{"formula": "cesium fluoride (100) [Fm-3m]/barium stannate (100) [Pm-3m] interface", "xc": "r2SCAN+rVV10", "work of separation W_sep [J m⁻²]": 1.69, "shortest nearest-neighbor distance across the interface [Å]": 2.12, "interface dipole [eV]": -2.50}
{"formula": "ditungsten boride (101) [I4/mcm]/copper(111) [Fm-3m] interface, coincidence cell 2", "xc": "r2SCAN+rVV10", "work of separation W_sep [J m⁻²]": 3.94, "shortest nearest-neighbor distance across the interface [Å]": 2.26, "contact potential difference Φ(film) − Φ(substrate) [eV]": -0.547}